Calculated properties

crystal & space group & case & functional & remark & result \\
\hline
BeSe & P63/mmc & - & DFT (r2SCAN) & - & shear modulus G 21 GPa; elastic modulus (E) 60 GPa \\
SrLa & #147 & - & DFT (r2SCAN) & - & density ρ 3.99 g/cm^3; cohesive energy E$_c$ 2.83 eV per atom; total density of states (TDOS) at E$_F$ 0.97 per eV per atom \\
CrRhSn$_2$ & #4 & - & DFT (r2SCAN) & - & density ρ 8.98 g/cm^3; formation energy with respect to competing phases 197 meV per atom; cohesive energy E$_c$ 3.97 eV per atom; total density of states (TDOS) at E$_F$ 0.28 per eV per atom \\
CaTiRhAgBi$_3$ & #25 & - & DFT (r2SCAN) & - & density ρ 8.79 g/cm^3; formation energy with respect to competing phases 147 meV per atom; cohesive energy E$_c$ 3.52 eV per atom; total density of states (TDOS) at E$_F$ 0.33 per eV per atom \\
Cr$_2$Ti$_3$SiO$_{10}$ & #5 & - & hybrid DFT (HSE06) & - & magnetization M 0.00 μ_B/atom \\
Mn3Pd & P4/mmm & - & DFT (r2SCAN) & the magnetic order is undecided & largest atom-resolved magnetic moment 3.97 μ_B; μ$_{0M}$ 0.30 T; absolute DOS spin polarization at E$_F$ 7 %; magnetic energy difference ΔE = E$_{other}$ − E$_{FM}$ (lowest-energy other order) -243 meV per magnetic atom \\
BeMn2F6 & Ccce & double counting: following, bands: r2scan, kelvin: 600 & r2SCAN+DMFT at 600 K, paramagnetic & - & calculated energy gap of the paramagnetic state from dynamical mean-field theory 6.3 eV; largest screened local moment along one axis from paramagnetic DMFT 4.94 μ_B; maximum instantaneous local moment along a single axis (DMFT) 4.95 μ_B \\
V$_2$SiS$_4$ & #227 & - & hybrid DFT (HSE06) & - & calculated VBM–CBM gap 1.55 eV \\
Sr$_4$NiO$_5$ & #12 & - & r2SCAN+U & - & magnetization M 0.00 μ_B/atom \\
Zr$_6$Ni$_{18}$CuAl$_{14}$ & #200 & - & DFT (r2SCAN) & - & shear modulus G 84 GPa; elastic modulus (E) 215 GPa \\
Fe$_6$CoRhPt & #164 & (01$\bar{1}$3)-oriented surface & DFT (r2SCAN) & - & surface energy per unit area 2.51 J/m² \\
Au2UTe6 & Cmcm & - & r2SCAN+rVV10 & - & atomic volume 28.7 A^3/atom \\
Y$_5$C & #194 & - & DFT (r2SCAN) & - & atomic volume 28.6 A^3/atom \\
Fe$_6$InRh$_5$O$_{18}$ & #143 & - & r2SCAN+U & - & bulk elastic modulus 225 GPa \\
Ni$_2$C & #166 & - & DFT (r2SCAN) & - & density ρ 7.93 g/cm^3; formation energy with respect to competing phases 151 meV per atom; cohesive energy E$_c$ 5.49 eV per atom; total density of states (TDOS) at E$_F$ 0.77 per eV per atom \\
Cr$_3$TiTe$_6$ & #162 & - & SCAN & - & density ρ 6.29 g/cm^3; total density of states (TDOS) at E$_F$ 0.33 per eV per atom \\
V3O7 & P21/m & - & r2SCAN+U+rVV10 & the magnetic order is undecided & largest atom-resolved magnetic moment 0.49 μ_B; μ$_{0M}$ 0.09 T; absolute DOS spin polarization at E$_F$ 100 %; magnetic energy difference ΔE = E$_{other}$ − E$_{FM}$ (lowest-energy other order) 0.0 meV per magnetic atom \\
BaMn$_3$FeF$_{11}$ & #5 & - & hybrid DFT (HSE06) & - & calculated VBM–CBM gap 2.20 eV \\
SrCaSn & #62 & - & the RPA on the bulk modulus (on r2SCAN's orbitals) & - & B$_{RPA}$ 34 GPa \\
MnFeSc$_2$O$_6$ & #160 & - & r2SCAN+U & - & spin-spiral stabilization energy relative to the most stable collinear configuration 10.7 meV per magnetic atom; spin-spiral rotation angle per unit length 369 ° per nm; spin-spiral period length 2π/q 10 Å; departure from collinearity between the closest mutually rotated neighbouring moments in the spiral 62 deg \\
FeNi$_3$ & #139 & (001)-oriented surface & DFT (r2SCAN) & - & surface energy per unit area 2.52 J/m² \\
ordered Cs$_{0.5}$Li$_{0.5}$Ge & #227 & - & DFT (r2SCAN) & - & atomic volume 31.4 A^3/atom \\
Ba$_3$YWAs$_5$ & #14 & - & DFT (r2SCAN) & - & density ρ 5.42 g/cm^3; formation energy with respect to competing phases 114 meV per atom; cohesive energy E$_c$ 4.35 eV per atom \\
ScRu$_3$Ge & #11 & - & DFT (r2SCAN) & - & formation energy -0.26 eV per atom \\